First-principles data

crystal; symmetry; theory; formation energy [eV atom⁻¹]
BaSiN2; P3m1; MACE-MPA-0+D3(BJ) (machine-learned potential); -0.35